We ran DFT-HSE06 on MnAl2TiO6 (space group R3) (-0.5% biaxial strain in the (0001) plane) (remark: not the ground state) and found that its volume is 9 Å^3/atom.